the reactant complex of the gas-phase oxidative addition RhCl3 + Cl2 → RhCl5, singlet
functional: ωB97X-D3(BJ)
Hirshfeld charge of the first reactant fragment: -0.20 e

pre-reactive complex for the oxidative addition reaction Ru(C6H6) + SiHCl3 → RuH(SiCl3)(C6H6) in the gas phase, S = 1
functional: ωB97X-V
Hirshfeld charge of the first reactant fragment: 0.03 e
net spin population (α − β) on the first reactant moiety: 2.00

gas-phase ligand-exchange intermediate for MoCl5 + Al(N(CH3)2)3 → Mo(N(CH3)2)Cl4 + Al(N(CH3)2)2Cl, doublet, before the old bond breaks but after the new one forms
functional: ωB97X-V
Hirshfeld charge of the first reactant fragment: 0.04 e
net spin population (α − β) on the first reactant moiety: 0.99

pre-reactive complex for the oxidative addition reaction RuCl4 + N2H4 → Ru(NH2)2Cl4 in the gas phase, spin multiplicity 1
functional: ωB97X-D3(BJ)
remark: spin-contaminated
Hirshfeld charge of the first reactant fragment: -0.22 e